Simulation summary

DFT (PBE) gives a (11-20) slab of WC-type molybdenum phosphide (9.6 Å film) a D(E) averaged from about 0.2 eV below to about 0.2 eV above E_F of 0.887 states/eV per atom.
DFT (PBEsol) predicts that a (111) film of Pt (about 12 Å thick) has a D(E) averaged from about 0.2 eV below to about 0.2 eV above E_F of 2.095 states/eV per atom.